[DFT (r2SCAN)] orthorhombic Ca3Pd2As3 (Cmcm), spin polarisation off: energy of formation = -1.10 eV/atom
[DFT (r2SCAN)] Sc2HfN2 (Immm): energy of formation = -1.67 eV/atom
[hybrid DFT (HSE06)] monoclinic LaY3Sc4O12 (Pm): energy of formation = -3.69 eV/atom
[hybrid DFT (HSE06)] orthorhombic Pb2Pa2O7 (Cmmm): energy of formation = -2.78 eV/atom
[r2SCAN+U] K3MoF6 (Fm-3m): energy of formation = -2.95 eV/atom
[r2SCANh] monoclinic Tb2HgO4 (C2/m): energy of formation = -2.91 eV/atom
[DFT (r2SCAN)] NbWNi6 (P4/mmm): energy of formation = -0.16 eV/atom
[DFT (r2SCAN)] rhombohedral HgPb4 (R-3m): energy of formation = 0.01 eV/atom